Simulation summary

With LDA, we obtain for ordered Mg0.5Zn0.5S(0 1 0) surface in Pnma, No. 62 (film thickness 7.3 Å) (remark: doubtful: it includes the strain energy of another functional's geometry) a surface energy of 0.67 J/m². Calculations on Cs4Fe2O5 in C2/c, No. 15 with PBEsol (remark: not the ground state) yield a largest spin moment on one atom of 3.538 μB.